At the DFT (r2SCAN) level, Ca4AgIn3 (P4/mmm) shows a mean atoms-in-molecules (AIM) basin volume for Ca of 15.5 Å3, a mean atoms-in-molecules (AIM) basin volume for Ag of 36.4 Å3 and a mean atoms-in-molecules (AIM) basin volume for In of 40.5 Å3. According to DFT (r2SCAN), U2Re3Si5 (P4/mnc) has a mean atoms-in-molecules (AIM) basin volume for U of 19.7 Å3, a mean atoms-in-molecules (AIM) basin volume for Re of 18.3 Å3 and a mean atoms-in-molecules (AIM) basin volume for Si of 14.2 Å3. According to DFT (r2SCAN), YNbPt2Sn2 (Pmn21, orthorhombic) has a mean atoms-in-molecules (AIM) basin volume for Y of 15.2 Å3, a mean atoms-in-molecules (AIM) basin volume for Nb of 15.7 Å3, a mean atoms-in-molecules (AIM) basin volume for Pt of 26.8 Å3 and a mean atoms-in-molecules (AIM) basin volume for Sn of 23.7 Å3. At the DFT (r2SCAN) level, V2CrIr9 (P4/mmm) shows a mean atoms-in-molecules (AIM) basin volume for V of 8.4 Å3, a mean atoms-in-molecules (AIM) basin volume for Cr of 8.8 Å3 and a mean atoms-in-molecules (AIM) basin volume for Ir of 15.6 Å3. According to DFT (r2SCAN), Cs3HgF6 (P21/c, monoclinic) has a mean atoms-in-molecules (AIM) basin volume for Cs of 37.0 Å3, a mean atoms-in-molecules (AIM) basin volume for Hg of 16.0 Å3 and a mean atoms-in-molecules (AIM) basin volume for F of 17.7 Å3. At the DFT (r2SCAN) level, Ba4ScIr3O12 (R-3m, rhombohedral) shows a mean atoms-in-molecules (AIM) basin volume for Ba of 22.2 Å3, a mean atoms-in-molecules (AIM) basin volume for Sc of 8.2 Å3, a mean atoms-in-molecules (AIM) basin volume for Ir of 11.4 Å3 and a mean atoms-in-molecules (AIM) basin volume for O of 12.4 Å3. At the r2SCAN+rVV10 level, Sn5Sb4Te (Immm, orthorhombic) shows a mean atoms-in-molecules (AIM) basin volume for Sn of 25.4 Å3, a mean atoms-in-molecules (AIM) basin volume for Sb of 31.8 Å3 and a mean atoms-in-molecules (AIM) basin volume for Te of 34.5 Å3. According to DFT (r2SCAN), MoPdPt (Pnma) has a mean atoms-in-molecules (AIM) basin volume for Mo of 13.1 Å3, a mean atoms-in-molecules (AIM) basin volume for Pd of 14.7 Å3 and a mean atoms-in-molecules (AIM) basin volume for Pt of 17.1 Å3. According to DFT (r2SCAN), Y7Ru2Te2 (Imm2, orthorhombic) has a mean atoms-in-molecules (AIM) basin volume for Y of 19.6 Å3, a mean atoms-in-molecules (AIM) basin volume for Ru of 39.5 Å3 and a mean atoms-in-molecules (AIM) basin volume for Te of 40.4 Å3. At the DFT (r2SCAN) level, V7Si (I4/mmm, tetragonal) shows a mean atoms-in-molecules (AIM) basin volume for V of 12.4 Å3 and a mean atoms-in-molecules (AIM) basin volume for Si of 18.2 Å3. According to r2SCAN+rVV10, Cs3Sc3NpS8 (R-3m, rhombohedral) has a mean atoms-in-molecules (AIM) basin volume for Cs of 34.8 Å3, a mean atoms-in-molecules (AIM) basin volume for Sc of 10.3 Å3, a mean atoms-in-molecules (AIM) basin volume for Np of 18.8 Å3 and a mean atoms-in-molecules (AIM) basin volume for S of 30.9 Å3. According to DFT (r2SCAN), Rb5AlMo4O16 (P1, triclinic) has a mean atoms-in-molecules (AIM) basin volume for Rb of 25.9 Å3, a mean atoms-in-molecules (AIM) basin volume for Al of 3.7 Å3, a mean atoms-in-molecules (AIM) basin volume for Mo of 11.4 Å3 and a mean atoms-in-molecules (AIM) basin volume for O of 19.3 Å3. According to r2SCAN+U+rVV10, Cs2KCrBr6 (Fm-3m, cubic) has a mean atoms-in-molecules (AIM) basin volume for Cs of 40.7 Å3, a mean atoms-in-molecules (AIM) basin volume for K of 19.2 Å3, a mean atoms-in-molecules (AIM) basin volume for Cr of 10.0 Å3 and a mean atoms-in-molecules (AIM) basin volume for Br of 39.0 Å3. At the r2SCAN+U+rVV10 level, TlCrTiCl6 (C2/c) shows a mean atoms-in-molecules (AIM) basin volume for Tl of 32.6 Å3, a mean atoms-in-molecules (AIM) basin volume for Cr of 11.6 Å3, a mean atoms-in-molecules (AIM) basin volume for Ti of 9.6 Å3 and a mean atoms-in-molecules (AIM) basin volume for Cl of 30.8 Å3. According to DFT (r2SCAN), SrRh2O4 (I41) has a mean atoms-in-molecules (AIM) basin volume for Sr of 15.8 Å3, a mean atoms-in-molecules (AIM) basin volume for Rh of 13.8 Å3 and a mean atoms-in-molecules (AIM) basin volume for O of 12.1 Å3. At the r2SCAN+rVV10 level, C6H10O2S (Pnma) shows a mean atoms-in-molecules (AIM) basin volume for C of 9.9 Å3, a mean atoms-in-molecules (AIM) basin volume for H of 6.3 Å3, a mean atoms-in-molecules (AIM) basin volume for O of 18.4 Å3 and a mean atoms-in-molecules (AIM) basin volume for S of 7.5 Å3.